Calculated properties

CoPd₃ (R3̄m, rhombohedral) | r²SCAN | magnetic moment: 0.8 μB per atom; vs lab value: CoPd3 (phase not stated): saturation moment per atom 0.85 μB (extrapolated to 0 K and infinite field, magnetic induction)
RbLaZnTe₃ (Cmcm, orthorhombic) | r2SCAN+rVV10 | formation energy from the elements: -1.3 eV atom⁻¹